[r2SCAN+D4] V2Te4O13 (P2_1/c): lowest optical phonon frequency at Γ = 25 cm-1, highest optical phonon frequency for q → 0 including the nonanalytic term = 980 cm-1, minimum eigenvalue of the static dielectric tensor = 18.15
[r2SCAN meta-GGA] Rb3TbF6 (I4/m): volume per atom = 21.0 A^3/atom
[r2SCAN meta-GGA] Li3MgB4 (P-6m2): calculated band gap E_g = 0.00 eV
[r2SCAN+rVV10] GaGeTe (R-3m): formation energy with respect to competing phases = -1 meV per atom